DFT results

FrEuCl3 (I4/mcm, #140) was studied in r2SCAN+rVV10, where its Eu magnetic moment equals 6.85 μ_B. Gd2Ti3Ge4 (Pnma) was studied in r2SCAN, where its Gd magnetic moment equals 7.12 μ_B. NaTl2Cu2F6 (C2/m, #12) was studied in r2SCAN, where its Cu magnetic moment equals 0.40 μ_B. Within r2SCAN+U+rVV10, NbVCl6 (P-31m, #162) is found to have a Nb magnetic moment of -0.46 μ_B and a V magnetic moment of 2.30 μ_B. K3Ce3HfSe8 (R-3m, #166) was studied in r2SCAN+rVV10, where its Ce magnetic moment equals 1.01 μ_B. Within r2SCAN+rVV10, K4AgPu3Se8 (R-3m, #166) is found to have an Ag magnetic moment of -0.07 μ_B and a Pu magnetic moment of 4.47 μ_B. Within r2SCAN+rVV10, Sr6ZnBi2 (P-62m, #189) is found to have a Zn magnetic moment of -0.08 μ_B. LiCuSbO4 (Imma, #74) was studied in r2SCAN, where its Cu magnetic moment equals 0.67 μ_B.